Calculated properties

HSE06 predicts that an yttrium-for-aluminum substitution adjacent to a gallium-for-aluminum substitution in AlN (charge +1, spin 1/2, about C1 symmetry, nucleus: Al with 4 N at 1.85 to 1.95 Å, 1.95 Å from the atom with the most spin) (remark: the isotropic part lacks core polarization) has a ²⁷Al principal hyperfine constant A_ii (smallest in magnitude) of -19.0 MHz, a principal ²⁷Al hyperfine coupling of second-largest magnitude of -21.4 MHz and a largest-magnitude principal value of the ²⁷Al hyperfine tensor of -22.1 MHz.
HSE06 predicts that Cr on Al's site in alpha-Al2O3 (space group R-3c) (charge -1, spin 2, about C1 symmetry, nucleus: Al with 6 O at 1.86 to 1.99 Å, 3.46 Å from the atom with the most spin) (remark: the isotropic part lacks core polarization) has a ²⁷Al principal hyperfine constant A_ii (smallest in magnitude) of 2.12 MHz, a principal ²⁷Al hyperfine coupling of second-largest magnitude of 2.16 MHz and a largest-magnitude principal value of the ²⁷Al hyperfine tensor of 3.90 MHz.